{"formula": "GeSiSn", "sg": "Cm", "xc": "GGA-PBE", "atomic volume [Å³ per atom]": 26.3}
{"formula": "GeRu4Sn", "sg": "P-6m2", "xc": "MACE-MPA-0 (machine-learned potential)", "remark": "without LO-TO splitting", "maximum zone-center phonon frequency (no LO-TO splitting) [1/cm]": 259}
{"formula": "CsRb3Fe2O5", "sg": "C2/c", "xc": "r²SCAN", "total magnetic moment per atom [Bohr magnetons per atom]": 0.00}
{"formula": "sodium hexafluoroscandate (Na3ScF6)", "sg": "Fm-3m", "xc": "r²SCAN", "calculated direct band gap [eV]": 6.630}